| Formula | Space group | System | Functional | Work function Φ [eV] |
|---|---|---|---|---|
| Hf2MnRh | P4/mmm | (1 1 0) facet, 8.9 Å thick film | DFT-PBEsol | 4.25 |
| Sc4Pt2CuZn | - | (11-20)-oriented slab, slab thickness ca. 9 Å, Miller indices {110} in the underlying cubic lattice, Fe substitution at the outermost Cu positions | DFT-r2SCAN | 3.65 |